HSE predicts that Mg3PdGa2Al3 (space group P31m) has an average DOS within approximately ±0.4 eV of the Fermi level of 0.290 states/eV per atom. PET-MAD-S 1.6 (machine-learned potential) predicts that a neutral vacant magnesium site (VMg) in HfMgSc₂ (space group R-3m) (36-atom supercell, referenced to the pure elements) has a ΔE_f of 1.28 eV.